rev-vdW-DF2 predicts that SiCl3I(ads) → SiCl2I(ads) + Cl(ads) on Si-terminated Mo5Si3(110) (remark: DFT didn't follow the whole path) has a length of the breaking Si-Cl bond in the transition state of 2.09 Å, a ν‡ (magnitude of the imaginary frequency, fixed slab) of 48 1/cm, a net charge on the adsorbate at the saddle point (Bader partitioning) of -0.29 e and a zero-point energy correction to the forward activation energy of -0.02 eV.
r2SCAN gives boron trapped by the carbon vacancy in niobium carbide (Fm-3m) (B coordinated by 6 Nb) (remark: rough, from a coarse k-mesh) a defect relaxation volume of 2.0 Å3.
PBEsol ΔSCF on r²SCAN+rVV10 geometries predicts that a C atom (in C4F4; bonded to 2 C, and to Hf of the surface) of reacted hexafluorobutadiene (split into C4F4 (on Hf and O) and 2 × F (on Hf)) on bare monoclinic-phase HfO2 (001) substrate (surface coverage 0.95 nm⁻²) (remark: not checked against measurements; the surface is metastable, as it has a lower form; other products may be lower; less sure, as electrons probably drifted into a level that the hole pulls down) has a C 1s ΔBE relative to C bonded to 2 C and F in the isolated gas-phase C4F6 molecule of -3.97 eV.
RPBE-D3//r²SCAN+rVV10 predicts that H2O2 adsorption on clean P4_2/mnm SnO2(110) (coverage 0.78 per nm², reacted: split into O2H (on Sn) and H (on O), 1 O-H bond opened) (remark: depends on the slab's thickness; other products may be lower) has an energy of reactive adsorption from the gas phase, negative for exothermic adsorption of -1.62 eV.
r²SCAN+rVV10 gives the etch step (*Ge)(*GeF)GeF2 + HF(g) → (*GeF)GeF3 + *GeH (HF breaking the Ge-Ge back bond; once the site has reacted with 1 F2) on F-covered Ge(110) with one adatom bound to each topmost Ge (1.36 nm² slab model) a ZPE correction to the activation energy from the adsorbed state of -0.10 eV, a zero-point vibrational energy (ZPVE) contribution to the transition state energy relative to isolated reactants of -0.03 eV, a zero-point energy correction to the adsorption energy prior to reaction of 0.07 eV and a ZPE correction to ΔE_rxn (product relative to separated reactants) of 0.01 eV.
HSE06 predicts that vanadium (V, which isn't a vacancy) on Si's site next to a vacancy of C in 4H-SiC (P63mc) (4H polytype, charge +2, spin 1/2, on the hexagonal site of C and the quasi-cubic site of Si, about Cs symmetry, nucleus: V with 3 C at 1.93 to 2.06 Å, part of the defect and with the most spin) has a net spin within the atom's Voronoi cell of 1.061 electrons, a local s-channel spin population (PAW-sphere projection) of 0.010 electrons, a p contribution to the site's PAW-sphere spin magnetisation of 0.001 electrons and a d-orbital spin population in the atom's PAW sphere of 0.988 electrons.
LAK on r²SCAN geometries gives an O atom (neighbours Ga at 1.78 Å (which has 4 O), Zn at 1.91 Å (4 O), Zn at 1.94 Å (5 O); 3.29 Å from the defect) at an O vacancy holding one H (charge -1; as H on metal; the missing O was bonded to 2 Ga and 1 Zn; nearest metals Zn at 1.8 Å, Ga at 1.9 Å, Ga at 2.1 Å, Zn at 2.7 Å and Ga at 3.4 Å) in Ga-Zn-O in the amorphous phase (Ga:Zn at. ratio 1:2) (remark: such values missed their lab check; a learned potential made the glass; metals trap two of the electrons, and in HSE06 such forms are almost never as stable as charge +1) a NQCC C_Q for ¹⁷O of 3.90 MHz and a η (EFG) of 0.64.
r²SCAN+rVV10 gives Ca/Sn co-doped rocksalt GaN with 8.33% Ca and 8.33% Sn on the cation sites (unstressed, disorder represented by a single Ga40Ca4Sn4N48 quasirandom cell) (remark: the same calculation in HSE06 missed its lab check) a calculated band gap E_g (counting any defect levels) of 1.75 eV.
HSE06 ΔSCF on r²SCAN+rVV10 geometries predicts that an N atom (in C16H41HfN4; bonded to H, 2 C and Hf) of reacted Hf(NEt2)4 (turned into C16H41HfN4 (with H from the slab, on O)) on Si(100)-(2×1) with every dimer capped by one OH and one H, the OH groups aligned on one side of the row (surface coverage 0.42 nm⁻²) (remark: its lab check passed, but had no case like this; the surface is metastable, as it has a lower form; other products may be lower) has a binding energy E_b of the nitrogen 1s level with respect to the vacuum level of the surface without adsorbates (calibrated to one measured line) of 404.22 eV.
r2SCAN predicts that an O atom (of a hydroxyl; neighbours Zn at 1.93 Å (which has 4 O), Zn at 2.00 Å (5 O); H at 0.962 Å; 0.96 Å from the defect) at interstitial H (charge -1; as a hydroxyl; nearest metals Zn at 2.4 Å, Zn at 2.5 Å, In at 2.9 Å, Zn at 3.0 Å and In at 3.1 Å) in amorphous In-Zn oxide (In:Zn = 1:2) (remark: such values missed their lab check; a learned potential made the glass; it may ionize in a larger cell; metals trap two of the electrons, and in HSE06 such forms are almost never as stable as charge +1; includes a lasting rearrangement of the glass) has a NQCC C_Q for ¹⁷O of -7.54 MHz and a η (EFG) of 0.27.
CCSD(T)//ωB97X-D3(BJ) gives the gas-phase dissociative electron attachment e⁻ + SnF4(CO) → SnF4⁻ + CO (remark: not checked against measurements) a thermodynamic threshold (T = 0 K) of -2.10 eV.
rev-vdW-DF2 gives Rh(MeCp)(chd) adsorbed on Rh(111) precovered with 5.7 NH per nm² (1.57 nm² cell, chd: 1,3-cyclohexadiene) a longest rhodium-carbon bond length in the adsorbate of 2.32 Å and a longest intra-adsorbate C-C bond length of 1.54 Å.
LDA on r²SCAN+rVV10 geometries predicts that a shorted capacitor of polar (Pca21) HfO2 (111) between Ru(0001) electrodes (6 cation planes thick, hcp Ru strained to fit the film, abrupt single-domain model, polarization counted from cubic fluorite, with 1 O removed for each outermost cation at its top interface, polarized toward the top interface) (remark: not checked against measurements; includes any change in the interface's reconstruction) has an uncorrected oxygen removal energy at the stoichiometric interface with respect to O2 at 0 K of 4.55 eV per O removed.
r2SCAN gives copper at an interstitial site neighboring aluminum at the silicon position in alpha-quartz silica (net charge 0 e) (remark: such values missed their lab check) an initial-state O 1s core-level binding energy shift relative to the pristine crystal for an atom 3.3 Å from the defect center of 1.25 eV, an initial-state O 1s core-level binding energy shift relative to the pristine crystal for an atom 3.4 Å from the defect center of 0.58 eV, an initial-state Si 2p core-level binding energy shift relative to the pristine crystal for an atom 3.5 Å from the defect center of -0.54 eV, an initial-state O 1s core-level binding energy shift relative to the pristine crystal for an atom 3.5 Å from the defect center of 0.06 eV, an initial-state O 1s core-level binding energy shift relative to the pristine crystal for an atom 3.7 Å from the defect center of 0.28 eV and an initial-state Si 2p core-level binding energy shift relative to the pristine crystal for an atom 3.8 Å from the defect center of -0.59 eV.
r2SCAN predicts that Ta at the coincidence interface of Rh(111) with Si-terminated 3C-SiC(111) (one solute atom per 0.75 nm², matched at 4:3 surface cells, rotated by 30°, SiC strained by 0.7% and 0.7%) (remark: this method missed its lab check; an idealized interface, with no sites tried inside the SiC; the conductor would break within itself first; includes a transfer of charge that parted faces wouldn't have) has a ΔW_sep per solute atom (Rice-Wang), solute on the SiC fracture surface, negative for embrittlement of 3.80 eV and a ΔW_sep (solute on the SiC fracture surface) of 0.81 J/m².
optB86b-vdW on r²SCAN geometries predicts that beryllium at the carbon position in Ta2AlC (P63/mmc) (remark: not checked against measurements) has a heat of solution of beryllium (references: bulk Be, diamond-phase carbon) of 2.44 eV.
PBEsol predicts that iron at an interstitial site in alpha-alumina (R-3c) (q = +1, 3 unpaired spins) (remark: sensitive to a small gap between the defect's levels) has an on-site IFC of Fe (softest axis) of 12.8 eV/Å², an on-site IFC of Fe (intermediate axis) of 13.3 eV/Å² and a largest eigenvalue of the on-site force-constant matrix of Fe of 24.1 eV/Å².
rev-vdW-DF2 gives loss of one H from adsorbed AlH3(N(CH3)3) to adsorbed AlH2(N(CH3)3) plus adsorbed H on the Mo(110) surface precovered with 5.3 I per nm² (lateral cell area: 1.12 nm²) a length of the breaking Al-H bond in the transition state of 2.13 Å, a ν‡ (magnitude of the imaginary frequency, fixed slab) of 575 1/cm, a net charge on the adsorbate at the saddle point (Bader partitioning) of 0.10 e and a zero-point energy correction to the forward activation energy of -0.08 eV.
ωB97M-V//ωB97X-D3(BJ) gives cleavage of the BCl(NiPr2)–Cl bond in gas-phase BCl2(NiPr2) (remark: not checked against measurements) a bond cleavage energy at 0 K of 5.16 eV.
RPBE//rev-vdW-DF2 gives acac ligand detachment from Ir(acac)3* to give Ir(acac)2* + acac* on Ir(211) with Al preadsorbed at 4.4 × 10¹⁴ atoms/cm² (1.82 nm² cell, acac: acetylacetonate) (remark: DFT didn't follow the whole path) a transition-state energy referenced to the vapour-phase reactant of 1.03 eV.
r2SCAN gives an O atom (bonded to 1 Ga and 3 Zn; 3.10 Å from the defect) at an O vacancy (charge 0; the missing O was bonded to 2 Ga and 1 Zn; nearest metals Ga at 1.5 Å, Ga at 1.6 Å, Zn at 2.3 Å, Zn at 3.3 Å and Ga at 3.6 Å) in Ga-Zn-O in the amorphous phase (Ga:Zn at. ratio 1:1) (remark: such values missed their lab check; a learned potential made the glass) a NQCC C_Q for ¹⁷O of -2.11 MHz and a η (EFG) of 0.60.
a mean-field microkinetic model on rev-vdW-DF2 (worse than guessing on published processes) gives thermal ALD of NiSi on Ni/Si-terminated NiSi(111) from Ni(EtCp)2, then Si2H6 (doses: 10 Pa for 2 s then 100 Pa for 10 s, with 5 s purges) (remark: this model missed its lab check; growth from the precursor alone may be false; the model has no sink for the precursor's carbon, so any that stays limits growth; self-limited growth, off the film's composition, with solid SiC favoured; not yet steady) a net number of Ni atoms deposited per unit area per cycle at 200 °C of 11 atoms/nm² and a net number of Si atoms deposited per unit area per cycle at 200 °C of 21 atoms/nm².
r2SCAN gives an O atom (neighbours In at 2.11 Å (which has 4 O), In at 2.18 Å (6 O), In at 2.19 Å (5 O), In at 2.23 Å (5 O); 2.67 Å from the defect) at an O vacancy holding one H (charge -1; as H on metal; the missing O was bonded to 3 In; nearest metals In at 1.7 Å, In at 1.9 Å, In at 2.2 Å, In at 3.3 Å and In at 3.7 Å) in In-Zn-O in the amorphous phase (In:Zn at. ratio 2:1) (remark: not checked against measurements; a learned potential made the glass; it may ionize in a larger cell; metals trap two of the electrons, and in HSE06 such forms are almost never as stable as charge +1; without the cell's charged background, about 0.2 eV higher per unit of positive charge; with the core hole its sign may differ) an O 1s XPS binding energy shift (initial-state approximation) referenced to the mean of all O sites in the defect-free film of 0.19 eV and a defect-induced initial-state shift in the O 1s binding energy of the same atom of -0.29 eV.
HSE06 on r²SCAN geometries gives an O atom (bonded to 1 In and 3 Ga; 3.82 Å from the defect) at interstitial H (charge +1; as a hydroxyl; nearest metals Zn at 2.3 Å, Ga at 2.6 Å, In at 2.6 Å, In at 2.7 Å and Ga at 2.9 Å) in amorphous In-Ga-Zn oxide (In:Ga:Zn = 2:3:1) (remark: such values missed their lab check; a learned potential made the glass) a NQCC C_Q for ¹⁷O of 3.97 MHz.